{"formula": "hafnium manganese iridium germanide (HfMnIrGe)", "sg": "F-43m, #216", "case": "keeping the TiMnIrGe lattice", "xc": "MS2", "largest single-site spin moment (m_max) [μ_B]": 0.000}